GGA-PBEsol predicts that Tl<sub>2</sub>BrI in P4/mmm, tetragonal has a crystallographic density D<sub>x</sub> of 6.662 g/cm³, an avg. NN distance r<sub>NN</sub> of 3.369 Å, a lattice parameter along the a axis of 4.764 Å, a c-axis lattice parameter of 6.760 Å and a ⟨d⟩ from the Tl site to its 6 NNs of 3.373 Å.